DFT results

| compound | case | functional | remark | result |
|---|---|---|---|---|
| amorphous Ga-Zn-O with Ga:Zn = 1:5 | Ga atom (bonded to 4 O; 3.96 Å from the defect) at an O vacancy (charge 0; the missing O was bonded to 4 Zn; nearest metals Zn at 1.6 Å, Zn at 1.7 Å, Zn at 1.7 Å, Zn at 1.9 Å and Zn at 3.7 Å) | LAK on r2SCAN geometries | such values missed their lab check; a learned potential made the glass | C_Q(⁷¹Ga) 23.6 MHz |
| amorphous mixed oxide of indium, gallium and zinc in the atomic proportions 1:1:4 | Ga atom (with a share of the trapped electrons; neighbours O at 1.86, 1.89 and 1.90 Å; nearest metal Zn at 2.66 Å; 1.41 Å from the defect) at an O vacancy (charge 0; the missing O was bonded to 2 Ga and 1 Zn; nearest metals Ga at 1.4 Å, Ga at 1.6 Å, Zn at 1.7 Å, Ga at 3.1 Å and Ga at 3.5 Å) | LAK on r2SCAN geometries | such values missed their lab check; a learned potential made the glass | C_Q(⁷¹Ga) 11.5 MHz; electric field gradient asymmetry parameter 0.49 |
| amorphous InGaZnO₄ (a-InGaZnO₄) | Ga atom (bonded to 4 O at 1.85 to 1.89 Å), defect-free, melt-quenched sample 1 | LAK on r2SCAN geometries | such values missed their lab check; a learned potential made the glass | C_Q(⁷¹Ga) 12.7 MHz |
| amorphous mixed oxide of indium, gallium and zinc in the atomic proportions 5:1:6 | Ga atom (bonded to 4 O at 1.81 to 1.90 Å), defect-free, melt-quenched sample 1 | LAK on r2SCAN geometries | such values missed their lab check; a learned potential made the glass | C_Q(⁷¹Ga) 19.9 MHz |
| amorphous In-Ga-Zn oxide (In:Ga:Zn = 1:2:1) | Ga atom (bonded to 4 O at 1.80 to 1.88 Å), defect-free, quenched sample 1 | DFT (r2SCAN) | such values missed their lab check; a learned potential made the glass | C_Q(⁷¹Ga) 18.6 MHz; electric field gradient asymmetry parameter 0.47 |
| amorphous mixed oxide of indium, gallium and zinc in the atomic proportions 2:2:1 | Ga atom (bonded to 5 O; 3.00 Å from the defect) at interstitial H (charge -1; as H on metal; nearest metals Ga at 1.7 Å, Zn at 1.8 Å, Zn at 2.7 Å, Ga at 3.0 Å and Ga at 3.1 Å) | HSE06 on r2SCAN geometries | such values missed their lab check; a learned potential made the glass; usually not the lowest form at this charge; the sign means little, as η is near 1 | C_Q(⁷¹Ga) 14.7 MHz |
| amorphous In-Ga-O with In:Ga = 1:5 | Ga atom (bonded to 4 O at 1.81 to 1.90 Å), defect-free, melt-quenched sample 1 | HSE06 on r2SCAN geometries | such values missed their lab check; a learned potential made the glass | C_Q(⁷¹Ga) 22.5 MHz |
| amorphous mixed oxide of indium, gallium and zinc in the atomic proportions 1:3:2 | Ga atom (bonded to 4 O at 1.82 to 1.93 Å), defect-free, melt-quenched sample 4 | DFT (r2SCAN) | such values missed their lab check; a learned potential made the glass | C_Q(⁷¹Ga) 20.0 MHz; electric field gradient asymmetry parameter 0.40 |
| amorphous In-Ga-O with In:Ga = 1:1 | Ga atom (bonded to 4 O; 2.34 Å from the defect) at interstitial H (charge -1; as H on metal; nearest metals In at 1.8 Å, Ga at 2.3 Å, Ga at 2.9 Å, In at 3.0 Å and Ga at 3.2 Å) | HSE06 on r2SCAN geometries | such values missed their lab check; a learned potential made the glass; usually not the lowest form at this charge | C_Q(⁷¹Ga) -25.7 MHz |
| amorphous mixed oxide of indium, gallium and zinc in the atomic proportions 3:1:2 | Ga atom (bonded to 4 O; 3.80 Å from the defect) at an O vacancy holding one H (charge +1; as H on metal; the missing O was bonded to 2 In and 1 Ga; nearest metals In at 2.0 Å, In at 2.4 Å, Ga at 2.4 Å, Ga at 3.2 Å and Zn at 3.5 Å) | LAK on r2SCAN geometries | such values missed their lab check; a learned potential made the glass | C_Q(⁷¹Ga) 22.6 MHz |
| amorphous Ga-Zn-O with Ga:Zn = 2:1 | Ga atom (bonded to 4 O; to 5 O without the defect; 2.30 Å from the defect) at an O vacancy holding one H (charge -1; as H on metal; the missing O was bonded to 3 Ga; nearest metals Ga at 1.9 Å, Ga at 1.9 Å, Ga at 2.3 Å, Zn at 3.2 Å and Ga at 3.3 Å) | LAK on r2SCAN geometries | such values missed their lab check; a learned potential made the glass; metals trap two of the electrons, and in HSE06 such forms are almost never as stable as charge +1 | C_Q(⁷¹Ga) 14.4 MHz |
| amorphous mixed oxide of indium, gallium and zinc in the atomic proportions 10:1:1 | Ga atom (bonded to 5 O; 2.77 Å from the defect) at interstitial H (charge -1; as H on metal; nearest metals In at 1.9 Å, In at 2.0 Å, Ga at 2.8 Å, Ga at 3.0 Å and In at 3.1 Å) | DFT (r2SCAN) | such values missed their lab check; a learned potential made the glass; usually not the lowest form at this charge | C_Q(⁷¹Ga) 19.1 MHz; electric field gradient asymmetry parameter 0.43 |
| amorphous In-Ga-Zn oxide (In:Ga:Zn = 3:2:1) | Ga atom (bonded to 4 O; 3.26 Å from the defect) at an O vacancy holding two H (charge 0; as two H on metals; the missing O was bonded to 2 In and 1 Zn; nearest metals In at 2.0 Å, Zn at 2.3 Å, In at 2.4 Å, Ga at 2.8 Å and Ga at 3.4 Å) | DFT (r2SCAN) | such values missed their lab check; a learned potential made the glass | C_Q(⁷¹Ga) -13.7 MHz; electric field gradient asymmetry parameter 0.11 |
| amorphous In-Ga-O with In:Ga = 3:1 | Ga atom (bonded to 5 O; 3.02 Å from the defect) at interstitial H (charge -1; as H on metal; nearest metals In at 1.8 Å, In at 1.9 Å, Ga at 2.8 Å, Ga at 3.0 Å and Ga at 3.7 Å) | LAK on r2SCAN geometries | such values missed their lab check; a learned potential made the glass; usually not the lowest form at this charge | C_Q(⁷¹Ga) 10.9 MHz |
| amorphous Ga₂O₃ (a-Ga₂O₃) | Ga atom (bonded to 4 O; to 5 O without the defect; 3.61 Å from the defect) at an O vacancy holding two H (charge 0; as two H on metals; the missing O was bonded to 3 Ga; nearest metals Ga at 1.8 Å, Ga at 1.8 Å, Ga at 2.5 Å, Ga at 3.1 Å and Ga at 3.5 Å) | LAK on r2SCAN geometries | such values missed their lab check; a learned potential made the glass | C_Q(⁷¹Ga) 11.5 MHz |
| amorphous Ga-Zn-O with Ga:Zn = 1:2 | Ga atom (bonded to 4 O; 3.26 Å from the defect) at interstitial H (charge -1; as a hydroxyl; nearest metals Zn at 2.3 Å, Zn at 2.4 Å, Ga at 2.6 Å, Ga at 2.6 Å and Ga at 2.9 Å) | LAK on r2SCAN geometries | such values missed their lab check; a learned potential made the glass; metals trap two of the electrons, and in HSE06 such forms are almost never as stable as charge +1 | C_Q(⁷¹Ga) 8.3 MHz |
| amorphous In-Ga oxide (In:Ga = 1:2) | Ga atom (bonded to 4 O; to 5 O without the defect; 2.58 Å from the defect) at an O vacancy holding two H (charge +2; as one H on metal and a hydroxyl; the missing O was bonded to 1 In and 2 Ga; nearest metals Ga at 1.8 Å, In at 2.1 Å, Ga at 2.2 Å, In at 3.3 Å and Ga at 3.6 Å) | DFT (r2SCAN) | such values missed their lab check; a learned potential made the glass; the structure isn't a minimum in HSE06 | C_Q(⁷¹Ga) 15.9 MHz; electric field gradient asymmetry parameter 0.29 |
| amorphous mixed oxide of indium, gallium and zinc in the atomic proportions 1:4:1 | Ga atom (bonded to 5 O; to 4 O without the defect; 3.91 Å from the defect) at an O vacancy (charge 0; the missing O was bonded to 3 Ga; nearest metals Ga at 1.4 Å, Ga at 1.6 Å, Ga at 2.1 Å, Ga at 2.8 Å and Ga at 3.4 Å) | HSE06 on r2SCAN geometries | such values missed their lab check; a learned potential made the glass | C_Q(⁷¹Ga) 17.1 MHz |
| amorphous In-Ga-Zn oxide (In:Ga:Zn = 1:1:2) | Ga atom (bonded to 4 O; 3.76 Å from the defect) at an O vacancy (charge 0; the missing O was bonded to 1 In, 1 Ga and 2 Zn; nearest metals In at 1.5 Å, Zn at 2.2 Å, Zn at 2.3 Å, Ga at 2.7 Å and Zn at 3.5 Å) | LAK on r2SCAN geometries | such values missed their lab check; a learned potential made the glass | C_Q(⁷¹Ga) -7.5 MHz |
| amorphous In-Ga-Zn oxide (In:Ga:Zn = 1:3:6) | Ga atom (bonded to 4 O at 1.84 to 1.91 Å) (the higher in coupling of 2 such), defect-free, quenched sample 3 | DFT (r2SCAN) | such values missed their lab check; a learned potential made the glass | C_Q(⁷¹Ga) 12.1 MHz; electric field gradient asymmetry parameter 0.14 |
| amorphous mixed oxide of indium, gallium and zinc in the atomic proportions 4:1:1 | Ga atom (bonded to 5 O at 1.86 to 2.13 Å) (the lower in coupling of 2 such), defect-free, melt-quenched sample 4 | DFT (r2SCAN) | such values missed their lab check; a learned potential made the glass | C_Q(⁷¹Ga) 6.1 MHz; electric field gradient asymmetry parameter 0.71 |
| amorphous mixed oxide of indium, gallium and zinc in the atomic proportions 3:1:1 | Ga atom (bonded to 4 O; 2.89 Å from the defect) at interstitial H (charge -1; as a hydroxyl; nearest metals Zn at 2.3 Å, Zn at 2.4 Å, Ga at 2.5 Å, Ga at 2.6 Å and In at 2.6 Å) | LAK on r2SCAN geometries | such values missed their lab check; a learned potential made the glass; it may ionize in a larger cell; metals trap two of the electrons, and in HSE06 such forms are almost never as stable as charge +1 | C_Q(⁷¹Ga) 20.1 MHz |